Computed values

Formula, Space group, System, Functional, Remark, Displacement d_max of the most displaced host atom [Å]
RhPd₃Ge₄, "Pm, No. 6", "neutral interstitial Pd, 32 atoms per supercell", r2SCAN meta-GGA, -, 0.302
Zr₁₀Ga₆N, "P3̄1m, No. 162", "neutral Zr vacancy (site 3 of 3), 34 atoms per supercell", r2SCAN meta-GGA, -, 0.304
Sc2Pt3Al, R-3m, "neutral O interstitial, 24-atom cell", r2SCAN meta-GGA, -, 0.320
ZrVI₆, "P3̄1m, No. 162", "neutral Ar interstitial, 24 atoms per supercell", r2SCAN+D3(BJ), not the ground state, 0.263
SnSi₁₃, "I4̄m2, No. 119", "neutral H interstitial, 28 atoms per supercell", r2SCAN meta-GGA, -, 0.633
Zr₂IrPtSi₂, "Pmn2₁, No. 31", "neutral Zr-on-Ir antisite, 24 atoms per supercell", r2SCAN meta-GGA, -, 0.165
HfWO₅, "C2/m, No. 12", "neutral Xe interstitial, 28 atoms per supercell", r2SCAN meta-GGA, -, 0.390
Ge₂BiSb₃Te₈, "Cm, No. 8", "neutral interstitial Sb, 42 atoms per supercell", r2SCAN+rVV10, -, 0.532
MgAg2Cu, I-4m2, "neutral H interstitial, 36-atom cell", r2SCAN meta-GGA, -, 0.105
Sr₆AgIn, "C2/m, No. 12", "neutral H interstitial, 32 atoms per supercell", r2SCAN meta-GGA, -, 0.195
NaNbO₃, "R3c, No. 161", "neutral F interstitial, 40 atoms per supercell", r2SCAN meta-GGA, -, 1.103
YPd₈Ga₄, "C2/m, No. 12", "neutral interstitial Pd, 26 atoms per supercell", r2SCAN meta-GGA, -, 1.051
Ga₅NPAs₃, "Cm, No. 8", "neutral H interstitial, 30 atoms per supercell", r2SCAN meta-GGA, -, 0.538
Ga3BNP3, Amm2, "neutral P vacancy (next to 2 B), 32-atom cell", r2SCAN meta-GGA, -, 0.436
InGa2Al2N5, Imm2, "neutral O interstitial, 30-atom cell", HSE06 hybrid DFT, -, 0.635
Mg5Sc6Al, Cmmm, "neutral H interstitial, 36-atom cell", r2SCAN meta-GGA, -, 0.094
La₆P₃As₂Bi, "C2/m, No. 12", "neutral Xe interstitial, 36 atoms per supercell", r2SCAN meta-GGA, -, 2.776
Mo₄Pt₃Ag, "Cmm2, No. 35", "neutral N interstitial, 32 atoms per supercell", r2SCAN meta-GGA, -, 0.146
YWO₄, "C2/c, No. 15", "neutral H interstitial, 24 atoms per supercell", r2SCAN meta-GGA, -, 0.464
Ca3Ga3Si, P-1, "neutral Ga vacancy (next to 2 Ga), 28-atom cell", r2SCAN meta-GGA, -, 0.268
InGa5P3As3, Pmm2, "neutral O interstitial, 24-atom cell", r2SCAN meta-GGA, -, 0.409
Cd5Zn2Te7, R3m, "neutral Te interstitial, 42-atom cell", r2SCAN meta-GGA, -, 1.014
RhIn₅, "Pmma, No. 51", "neutral In vacancy (site 1 of 4), 24 atoms per supercell", r2SCAN meta-GGA, -, 0.250
Ge2C, P21, "neutral Ge vacancy (next to 2 C), 24-atom cell", r2SCAN meta-GGA, -, 0.408